Simulation summary

baddeleyite (zirconia), lanthanum replacing zirconium adjacent to germanium replacing zirconium, charge 0, spin 1/2, about C1 symmetry, nucleus: O with 3 Zr at 2.06 to 2.14 Å, 2.7 Å from the atom with the most spin by DFT-HSE06 (remark: a lower, rearranged state exists) => principal ¹⁷O hyperfine value (smallest in size) -1.07 MHz, principal ¹⁷O hyperfine value (middle in size) -1.23 MHz, principal ¹⁷O hyperfine value (largest in size) -12.3 MHz, core-polarization part of the isotropic ¹⁷O hyperfine coupling 2.93 MHz
product complex of the gas-phase protolysis W((CH3)3CN)2(N(CH3)2)2 + N2H4 → W((CH3)3CN)2(N(CH3)2)(NH2NH) + HN(CH3)2, singlet by ωB97X-D3(BJ) => entropy at 298 K and 1 bar relative to the separated reactants -201.5 J/(mol K), total Hirshfeld charge on the first reactant's atoms 0.05 e
V_Si near the SiO₂/Si(111) interface, 7.8 Å into the Si from interface 2, at a site bonded to 4 Si by DFT-HSE06 (remark: one site in one model; a nearby site is lower; a lower state of another sort isn't counted; this method missed its lab check; includes rebonding) => vertical level above valence band of Si (charge -1 to -2) 1.41 eV, relaxation energy after the vertical transition (charge -1 to -2) 0.41 eV, vertical level above valence band of Si (charge -2 to -1) 0.76 eV, relaxation energy after the vertical transition (charge -2 to -1) 0.24 eV, mass-weighted displacement ΔQ between the charge states (-1/-2) 8.2 amu^½ Å
Si(100)-(2×1), with one H on each dimer atom, reaction Si-H* + Al(NMe2)3 → Si-Al(NMe2)2* + HNMe2 (ligand exchange on a hydrogen-ended surface), 1.18 nm² cell by r²SCAN+rVV10 (remark: not checked against measurements) => adsorption energy before reaction (negative if bound) -0.65 eV, reaction energy (from the separated reactants to the separated products) 0.02 eV, reaction energy (from the separated reactants to the adsorbed products, before desorption) -1.42 eV, desorption energy of the gaseous product 1.44 eV
zinc-blende GaAs (space group F-43m), As on Ga's site next to O on As's site, charge 0, spin 1/2, about C3v symmetry, nucleus: As with 4 Ga at 2.45 to 2.48 Å, 8.31 Å from the atom with the most spin, mean of 6 alike by PBEsol on HSE06 geometries (remark: this charge is never the stable one; the cell is far too small for this state; the sign means little, as η is near 1) => quadrupole coupling eQVzz/h of ⁷⁵As 9.75 MHz
a Si dangling bond (backed by three Si) near the interface of HfSiO4 on Si(001), 0.5 Å into the Si from interface 2, the lower (001) face of Si against HfSiO4, total charge 0, reaction: Si• + H2O → Si-OH + H by LC-ωPBE (remark: one path at one site in one model; the released atom ends up bonded, not free; an end point may not be fully relaxed; not checked against measurements) => energy of the final state relative to the neutral dangling bond alone and H2O in the gas -0.26 eV
•Ga≡N3 defect near the interface of Si₃N₄ on polar-face Al₀.₂₅Ga₀.₇₅N, 0.6 Å into the Al0.25Ga0.75N from interface 1, the metal face, (0001), of Al0.25Ga0.75N against Si3N4, total charge 0, reaction: Ga-H → bare Ga + H on a nearby anion by r²SCAN + transition-state theory with a kT/h prefactor (remark: one path at one site in one model; a route with other bond changes is lower; the products have a lower arrangement; not checked against measurements) => log10 of the zero-point-corrected reverse rate per second (at 125 °C) 4.1, log10 of the zero-point-corrected reverse rate per second (at 400 °C) 7.9
alpha-quartz silica, phosphorus replacing silicon adjacent to gallium replacing silicon, charge +1, spin 1/2, about C1 symmetry, nucleus: Si with 4 O at 1.59 to 1.69 Å, 1.69 Å from the atom with the most spin by DD-PBE0 on HSE06 geometries (remark: HSE06, which gave the structure, may spread the hole too far) => net spin on the atom (in its Voronoi cell) -0.011 electrons
tetragonal strontium titanate, vanadium replacing titanium, charge -1, spin 1, about C1 symmetry by r²SCAN on HSE06 geometries (remark: some of the distortion may be the host's own) => net spin on all the O atoms 0.08 electrons, net spin on all the Sr atoms 0.01 electrons, net spin on all the Ti atoms 0.33 electrons, net spin on all the V atoms 1.58 electrons
Nb3Al (space group Pm-3n), free-standing 0.98 nm thick (100) film, 7 atomic layers, both faces Al/Nb-terminated, 300 K, current along the more conductive in-plane <100> axis by RPBE on rescaled r²SCAN geometries (remark: not checked against measurements; functionals differ widely on its moments) => ballistic conductance per width 5.51 G₀/nm, ballistic conductance per cross-sectional area 0.434 ×10¹⁵ S/m², ratio to the bulk's ballistic conductance per area 0.452, ratio to the bulk's conductivity (at the same constant relaxation time) 0.305, share of the ballistic conductance in the majority spin channel 51 %
dissociation of adsorbed SiHCl₃ into SiHCl₂* and Cl* on the Co/Si-terminated (100) surface of CoSi at an EtCp precoverage of 1.9 nm⁻², 1.56 nm² cell by rev-vdW-DF2 (remark: this method missed its lab check on clean surfaces' barriers; any barrier to entering the layer is left out; DFT didn't follow the whole path) => energy of the transition state relative to the gas-phase reactant -0.38 eV
luzonite Ga₀.₇₅Al₀.₂₅As (space group #215), rhenium replacing gallium, an ordered alloy, with the pure elements as reservoirs by rev-vdW-DF2 with HSE06 band edges (remark: not checked against measurements) => formation energy with Fermi level in mid gap 3.35 eV, most stable charge with Fermi level in mid gap 0.00 e
amorphous Al2O3 with 7.2 OH per nm², intact adsorbed Hf(NEtMe)4, coverage 0.45 per nm² by r²SCAN on r²SCAN+rVV10 geometries (remark: one small patch, and a learned potential made the glass; the surface is metastable, as it has a lower form; at best metastable, as a reacted form is lower) => shift of the vacuum level by the adsorbate (relative to the adsorbate-free surface) -0.44 eV
gaseous SiMe2(OtBu), name: (tert-butoxo)dimethylsilicon by binary-encounter-Bethe (BEB) theory on Hartree-Fock orbitals with an ωB97M-V threshold (remark: this method missed its lab check) => peak total electron-impact ionization cross section 20.8 Å²
non-crystalline In-Ga oxide of metal composition In:Ga = 2:1, O atom (bonded to 2 In and 1 Ga at 1.84 to 2.20 Å), defect-free, quenched sample 6 by LAK on r²SCAN geometries (remark: such values missed their lab check; a learned potential made the glass) => quadrupole coupling C_Q of ¹⁷O 3.29 MHz
amorphous InGaZnO₄ with a surface OH density of 6.9 nm⁻², gain peak (mostly the Si-H stretch of SiH3 bonded to O; the highest in wavenumber of 3 such) in the infrared difference spectrum (after less before, reacting groups only, field normal to the surface, 20 cm-1 line width) of the step O-H* + SiH3(NiPr2) → O-SiH3* + HNiPr2, 1.2 nm² cell by r²SCAN+rVV10 (remark: such values missed their lab check in r2SCAN+rVV10; one small patch, and a learned potential made the glass; the product may have lower forms) => harmonic wavenumber 2231 cm-1